cubic OsSn (space group #198) by DFT (r2SCAN) → K0 188 GPa
CsCdAs (space group P4/nmm) by r2SCAN+rVV10 → K0 26 GPa
NaYO2 (space group C2/c) by DFT (r2SCAN) → K0 101 GPa
cubic Pb (space group #225) by DFT (r2SCAN) → K0 44 GPa [measured: bulk modulus 43 GPa (fcc)]